Calculated properties

At the GFN1-xTB (tight binding) level, rutile titanium(IV) oxide [P42/mnm] (under biaxial strain of -1% in the (001) plane) shows an energy relative to the unstrained structure of 1.469 meV/atom and an average of the two in-plane principal stresses (tension taken as positive) of -2.575 GPa. According to SevenNet-0 (machine-learned potential), Ta2CN [P4/nmm] ((100) in-plane biaxial strain of +3%, no out-of-plane cell relaxation) has an energy relative to the unstrained structure of 36.68 meV/atom and an average of the two in-plane principal stresses (tension taken as positive) of 16.71 GPa. According to revPBE+D3(BJ), ZnMgO2 [P-6m2] (under uniaxial strain of +0.8% in the [0001] direction) has an energy relative to the unstrained structure of 0.431 meV/atom and a σ (uniaxial, tension positive) of 1.570 GPa. According to GGA-PBEsol, Al6ZnHg [P4/mmm] (under biaxial strain of +2.4% in the (110) plane) (remark: doubtful) has an energy relative to the unstrained structure of 5.255 meV/atom. At the MACE-MPA-0 (machine-learned potential) level, Ni2CoSi6 [Immm] (under biaxial strain of -1.5% in the (001) plane) shows an energy relative to the unstrained structure of 5.675 meV/atom and an average of the two in-plane principal stresses (tension taken as positive) of -4.727 GPa. At the PET-OMat-S+D3(BJ) (machine-learned potential) level, Ge3N4 [P31c] (+2% uniaxial strain along [0001], other dimensions held) shows an energy relative to the unstrained structure of 4.765 meV/atom and a σ (uniaxial, tension positive) of 6.085 GPa. At the SevenNet-0 (machine-learned potential) level, Sn2CuAu [Pmma] (under uniaxial strain of +3% in the [010] direction) shows an energy relative to the unstrained structure of 1.622 meV/atom and a σ (uniaxial, tension positive) of 0.741 GPa. According to PET-OMat-S (machine-learned potential), MnHfSr2O6 [P4/mmm] ((001) in-plane biaxial strain of +2.4%, no out-of-plane cell relaxation) (remark: not the ground state) has an energy relative to the unstrained structure of 15.60 meV/atom and an average of the two in-plane principal stresses (tension taken as positive) of 7.493 GPa. At the PET-OMAD-S (machine-learned potential) level, GeSi2 [I-4m2] (+1% uniaxial strain along [001]) shows an energy relative to the unstrained structure of 0.575 meV/atom and a σ (uniaxial, tension positive) of 0.909 GPa. At the PET-MAD-S 1.6 (machine-learned potential) level, ScTi4TaGa8 [C2/m] (-3% uniaxial strain along [001], other dimensions held) shows an energy relative to the unstrained structure of 9.016 meV/atom and a σ (uniaxial, tension positive) of -6.095 GPa. According to PET-OMAD-S (machine-learned potential), Nb2TiZr3N6 [Pm] (under uniaxial strain of +3% in the [100] direction) has an energy relative to the unstrained structure of 7.895 meV/atom and a σ (uniaxial, tension positive) of 7.481 GPa. At the GFN1-xTB (tight binding) level, hexagonal-diamond Ge [P63/mmc] (+1.2% biaxial strain in the (0001) plane) shows an energy relative to the unstrained structure of 3.027 meV/atom and an average of the two in-plane principal stresses (tension taken as positive) of 1.650 GPa.